At the r2SCAN level, a Si dangling bond (backed by two Si and one Ge, a model of the Pb1 centre) near the interface of SiO2 on Si0.75Ge0.25(001) coherently strained to Si (1.0 Å into the Si0.75Ge0.25 from interface 1, total charge 0, reaction: Si• + HF → Si-F + H) (remark: one path at one site in one model; an end point may not be fully relaxed; the path dips below its start; not checked against measurements) shows an energy of the initial state with respect to the neutral dangling bond plus free HF of -0.24 eV.
According to r²SCAN+rVV10, a Si dangling bond (backed by two Si and one O) near the interface of SiO2 on Si(001) (1.2 Å into the Si from interface 1, total charge 0, reaction: Si• + HF → Si-F + H) (remark: one path at one site in one model; the released atom ends up bonded, not free; not checked against measurements) has an energy of the initial state with respect to the neutral dangling bond plus free HF of -0.49 eV, an E_FS relative to neutral DB + HF(g) of -1.53 eV and a reaction energy ΔE_r with non-interacting reactants and non-interacting products of -0.39 eV.
According to r2SCAN, a •C≡C3 dangling-bond defect centered on a top-layer Si site near the SiO2/4H-SiC{0001} interface (model 4) (0.9 Å into the 4H-SiC from interface 1, the Si face, (0001), of 4H-SiC against SiO2, total charge 0, reaction: C• + HF → C-F + H) (remark: one path at one site in one model; not checked against measurements) has an energy of the initial state with respect to the neutral dangling bond plus free HF of -0.25 eV, an E_TS − E(DB⁰) − E(HF, gas) of 2.24 eV, an E_FS relative to neutral DB + HF(g) of 1.46 eV and a reaction energy ΔE_r with non-interacting reactants and non-interacting products of 1.47 eV.